Simulation summary

fluorine substituting for oxygen in amorphous InGaZnO₄ with a low density of 4.75 g/cm³ was studied in DD-PBE0 (remark: a learned potential made the glass; not checked against measurements; the sites that gave a value needn't be typical), where its standard deviation across sites of the reaction energy ΔE for V_O (q = +2) + ½F₂ → filled vacancy (q = +1) at EF = E_CBM equals 0.51 eV.
Within optB88-vdW//r2SCAN+rVV10, the reaction Mo(CO)6 → Mo(CO)5* + CO at a full inhibitor layer of methanesulfonic acid (bound by MeSO3H + OH* → CH3SO3* + H2O; 3.6 per nm²), less one molecule per cell, on amorphous Al₂O₃ with 7.2 OH/nm² (1.11 nm² of surface per supercell) (remark: not checked against measurements; one patch of a glass that a learned potential made; the slab has a lower form) is found to have a reaction energy from the separated reactants to the adsorbed products of 0.94 eV and a reaction energy from the separated reactants to the separated products of 1.12 eV.
N adatom on Al-terminated Al₃Ti(110) was studied in rev-vdW-DF2, where its net atoms-in-molecules (AIM) charge of the adsorbate equals -2.00 e, its adsorbate-induced work function change, one adsorbate per 1.4 nm² equals -0.04 eV and its highest adsorbate normal-mode frequency (harmonic approximation) equals 582 cm-1.
The reaction O-[C3H9Si]* + RuCp2 → O-Ru(C5H5)* + [C3H9Si]C5H5 (RuCp2 = bis(cyclopentadienyl)ruthenium) at a full inhibitor layer of (dimethylamino)trimethylsilane (bound by SiMe3(NMe2) + H* → SiC3H9* + C2H7N; 2.8 per nm²) on amorphous SiO₂ with 4.1 OH/nm² (1.45 nm² of surface per supercell) was studied in ωB97M-V//r2SCAN+rVV10 (remark: not checked against measurements; a higher saddle may lie on the way; one patch of a glass that a learned potential made; the slab has a lower form), where its apparent barrier (transition state vs. separated reactants) equals 3.60 eV and its activation energy Ea referenced to the adsorbed state equals 4.24 eV.
gaseous VBr4 (name: vanadium tetrabromide) was studied in ωB97M-V//ωB97X-D3(BJ) (remark: not checked against measurements; unsure, as CCSD(T) disagrees; the double hybrid and the other functionals disagree), where its vertical ionization energy equals 9.24 eV and its IE_ad equals 9.07 eV.
P adatoms on the Ni-terminated (100) surface of δ-Ni₂Si (axes b < a < c) (slab area 1.05 × 10⁻¹⁴ cm² per cell) was studied in rev-vdW-DF2 (remark: not checked against measurements), where its mean energy of formation per adsorbate from PH₃(g) and H₂(g) at 15.3 per nm² equals -0.59 eV.
Within TASK, near-interfacial V_O in an amorphous ZrO₂/SiO₂ bilayer, both layers amorphous (3.1 Å deep in the a-SiO₂ layer measured from interface 1, bonded to 2 Si) (remark: one site in one model; the same calculation in HSE06 missed its lab check) is found to have a +2/0 CTL referenced to the VBM of amorphous ZrO₂ of 2.51 eV.
Within rev-vdW-DF2, an adlayer of CN on Ru/Si-terminated CsCl-type RuSi(110) (0.97 nm² cell) (remark: not checked against measurements; the surface itself rearranges; lies above a mixture of thinner and denser layers in rev-vdW-DF2) is found to have an average formation energy ΔE_form per adsorbed species at 7.2 adsorbates/nm², with gaseous CH₄, NH₃ and H₂ as references of 2.86 eV, an average formation energy ΔE_form per adsorbed species at 9.3 adsorbates/nm², with gaseous CH₄, NH₃ and H₂ as references of 3.06 eV and an average formation energy ΔE_form per adsorbed species at 10.3 adsorbates/nm², with gaseous CH₄, NH₃ and H₂ as references of 3.18 eV.
Within HSE06-D3(BJ)//r2SCAN+rVV10, the reaction N-H* + Hf(MeCp)2Me2 → N-Hf(MeCp)2Me* + CH4 (Hf(MeCp)2Me2 = dimethylbis(methylcyclopentadienyl)hafnium) at a full inhibitor layer of acetic acid (bound by AcOH + NH2* → C2H3O2* + NH3; 4.3 per nm²), less one molecule per cell, on amorphous Si3N4 with 4.3 NH2 and 4.3 NH per nm² (1.16 nm² cell) (remark: not checked against measurements; crowded by its periodic images; its edge-sharing tetrahedra may be unusually reactive; one patch of a glass that a learned potential made; the slab has a lower form) is found to have an activation energy Ea referenced to the adsorbed state of 1.93 eV.
Within r2SCAN+rVV10//rev-vdW-DF2, PF₃* on Al-terminated RuAl(100) (remark: the same calculation in rev-vdW-DF2 missed its lab check on binding energies; an adsorbate has partly split; some starts fell apart, so it may be short-lived) is found to have a harmonic-oscillator adsorption free energy at 10 Pa, 200 °C of -0.47 eV, a harmonic-oscillator adsorption free energy at 10 Pa, 300 °C of -0.24 eV and a harmonic-oscillator adsorption free energy at 10 Pa, 400 °C of -0.01 eV.
The B-vacancy pair (B_Si–V_Si) in zinc-blende Si₀.₅Ge₀.₅ (an ordered alloy, charge -1, Cs symmetry, local vibrational mode: the highest of 3, mainly a stretch of Ge-B) was studied in r²SCAN (remark: a nearby empty level may soften the modes too much; another spin is lower in r2SCAN), where its Δω_harm (¹¹B→¹⁰B at defect B) equals 25.5 cm-1.
perovskite SrTiO3 ((110) film at +3% biaxial strain, space group Cc, pseudocubic axes a ≤ b, single domain at 0 K and fixed strain) was studied in GGA-PBEsol (remark: the same calculation in r2SCAN+rVV10 missed its lab check; the cell is polar, so this may be a frozen ferroelectric's response; omits the quantum motion that keeps real SrTiO3 non-polar), where its lowest eigenvalue of ε(0) equals 44.2, its intermediate principal static dielectric constant equals 72.1 and its largest principal component of the total (electronic + ionic) static dielectric tensor equals 104.
interstitial O in amorphous Ga2O3 (at a site where it rests at charge 0 as a peroxide ion, with O bonded to Ga at 1.93 Å, Ga at 1.96 Å, and O bonded to Ga at 2.03 Å, Ga at 2.12 Å) was studied in HSE06 (relaxed in HSE06) (remark: a learned potential made the glass; not checked against measurements, and a related check on crystals missed; one site in one model), where its transition level (0/-2) above Ev equals 1.67 eV.
the gas-phase DEA reaction GeHF₂Cl + e⁻ → GeHFCl⁻ + F was studied in r2SCAN-D4//ωB97X-D3(BJ) (remark: not checked against measurements), where its thermochemical reaction threshold ΔE(0 K) equals 2.56 eV.
interstitial B at the metastable form of the coincidence interface of tetragonal MoSi2(110) with O-terminated α-quartz SiO2(0001) (one solute per 1.59 nm² of interface, lattice-matched at 9:7 surface cells with a 19° twist, mismatch strain of 4.4% and 4% taken up by SiO₂) was studied in r²SCAN (remark: not checked against measurements; an idealized interface, with no sites tried inside the SiO2; the partner has distorted; the clean interface may be only metastable; the host has moments that may be an artifact; the conductor would break within itself first; the fracture surfaces are metastable; the bare oxygen-rich face may have a lower form), where its E_seg,FS (interstitial site in bulk MoSi₂, solute on the MoSi₂ fracture surface, negative if favourable) equals -2.78 eV.
the gas-phase dissociative ionization e⁻ + HfCpBr → HfCp⁺ + Br + 2 e⁻ was studied in PBE0-D3(BJ)//ωB97X-D3(BJ) (remark: not checked against measurements; a ground state's spin is unsure), where its thermochemical reaction threshold ΔE(0 K) equals 10.72 eV.
An Al interstitial in trigonal Te was studied in HSE06 (remark: a charge may not be stable; a lower state may be missing; a further charge may be stable; this method missed its lab check), where its maximum stable charge state, q_max equals 3 e.
the reaction Ta(CH3NCH2)(N(CH3)2)4* → Ta(N(CH3)2)4* + CH3NCH2* on Si-terminated TaSi2(10-12) was studied in r2SCAN+rVV10//rev-vdW-DF2 (remark: this method puts whole depositions too far uphill), where its reaction energy with each species adsorbed separately equals -1.41 eV.
Within RPBE on r2SCAN geometries, W diffusing by the vacancy mechanism in TiC [Fm3̄m, no. 225] (Ti-site substitutional–vacancy pair, vacancy also on the Ti site) (remark: the same calculation in r2SCAN missed its lab check; a lower, disordered structure isn't counted; a lower path may be missing) is found to have an extrinsic diffusion activation energy (fixed vacancy concentration) of 5.48 eV.
A surface Ni atom (bonded to 4 Si, and to C of the adsorbate; 0.2 Å above the adsorbate-free surface's top heavy atom) beside reacted Cr(CO)6 (split into C5CrO5 (on Ni and Si) and CO (on Ni)) on pristine NiSi(010) in the Pnma setting with b as the smallest lattice parameter (surface coverage 0.89 nm⁻²) was studied in r2SCAN+rVV10 (remark: the thin slab distorts; the surface is metastable, as it has a lower form; other products may be lower), where its length of the shortest nickel–silicon bond equals 2.27 angstrom, its longest Ni–Si bond equals 2.38 angstrom and its r(Ni_surf–C_ads) equals 1.79 angstrom.
The reaction O-H* + HfCp2Me2 → O-Hf(C5H5)2Me* + CH4 (HfCp2Me2 = bis(cyclopentadienyl)dimethylhafnium) at a full inhibitor layer of trimethoxy(propyl)silane (bound by Si(nPr)(OMe)3 + H* → SiC5H13O2* + CH4O; 2.5 per nm²) on amorphous HfO₂ with 6.7 OH/nm² (1.19 nm² of surface per supercell) was studied in HSE06-D3(BJ)//r2SCAN+rVV10 (remark: not checked against measurements; from a constrained structure, not a true saddle; one patch of a glass that a learned potential made), where its apparent barrier (transition state vs. separated reactants) equals 3.04 eV, its activation energy Ea referenced to the adsorbed state equals 3.77 eV and its increase in TS energy caused by the inhibitor, relative to the uninhibited surface, each at its best site equals 3.52 eV.
the reaction Rh(EtCp)(cod)(g) + 15 O2(g) → Rh(s) + 15 CO2(g) + 21/2 H2(g) (cod: 1,5-cyclooctadiene) was studied in RPBE//rev-vdW-DF2 (remark: this method missed its lab check, putting depositions too far uphill), where its ΔEel for the reaction equals -57.89 eV, its ΔG_rxn (200 °C, each gas at 1 bar) equals -64.78 eV, its ΔG_rxn (300 °C, each gas at 1 bar) equals -65.90 eV and its ΔG_rxn (400 °C, each gas at 1 bar) equals -67.05 eV.
Within ωB97M-V//PBE0-D3(BJ), the gas-phase reaction Mo(OiPr)6 → Mo(OH)(OiPr)5 + propene (remark: not checked against measurements) is found to have a ΔH‡ (298 K), one step of 222.4 kJ/mol, an activation Gibbs energy ΔG‡ at 298 K and 1 bar for a single step of 221 kJ/mol, an activation Gibbs energy ΔG‡ at 500 K and 1 bar for a single step of 220 kJ/mol and an activation Gibbs energy ΔG‡ at 700 K and 1 bar for a single step of 219 kJ/mol.
polar orthorhombic (Pca21) ZrO2 with Er on 18.8% of the cation sites and compensating vacancies on 4.69% of the O sites (stress-free, one quasi-random Zr26Er6O61 cell, single domain, axis 1 the long one and 3 along the polarization as counted from fluorite) was studied in r2SCAN+rVV10 (remark: the polar phase is strongly distorted; a more distorted form of the stress-free polar phase is lower), where its electronic (clamped-ion) part of the piezoelectric coefficient e33 equals 0.41 C/m2, its e33^int equals -0.36 C/m2 and its clamped-ion elastic constant C33 equals 425 GPa.